DFT results

InAg$_3$La$_3$(001) surface in P$\bar{1}$, 14.6 Å film; HSE06; work function Φ 3.03 eV
Zr$_2$O(001) surface in P4$_2$/mnm, 8.1 Å film; vdW-DF3-opt2; work function Φ 3.62 eV
AlAg$_5$, (11$\bar{2}$0)-oriented film, about 9 Å thick ({110} on the underlying cubic axes), with Cd for the outermost Ag; PBEsol; work function Φ 4.11 eV
Zn$_7$Ir$_3$(100) surface in C2/m, 6.7 Å film; r2SCAN+SOC; work function Φ 4.78 eV
PdCo$_3$(100) surface in I4/mmm, 7.2 Å film; HISS (remark: doubtful: the run may have ended in a false, metastable or unconverged electronic or spin state); work function Φ 4.36 eV
SnTi$_2$(001) surface in Cmcm, 11.1 Å film; r2SCAN; work function Φ 4.19 eV
Al$_4$NiIrRu$_4$(110) surface in P4mm, 4.1 Å film; r2SCAN; work function Φ 4.79 eV
Cu$_2$Ag$_3$(110) surface in I4/mmm, 4.0 Å film; LDA; work function Φ 4.95 eV